- Ag1 Sc1 Te4 V2 [P2$_1$/m], temperature: 300: DFT (r2SCAN) (remark: without scattering by spins) lattice thermal conductivity in its best direction at 300 K by the Boltzmann equation in r2SCAN 0.91 W/(m K), mean lattice thermal conductivity with one isotope of each element at 300 K by the Boltzmann equation in r2SCAN 0.75 W/(m K), lattice thermal conductivity along a at 300 K by the Boltzmann equation in r2SCAN 0.77 W/(m K), lattice thermal conductivity along b at 300 K by the Boltzmann equation in r2SCAN 0.91 W/(m K), lattice thermal conductivity along c at 300 K by the Boltzmann equation in r2SCAN 0.55 W/(m K)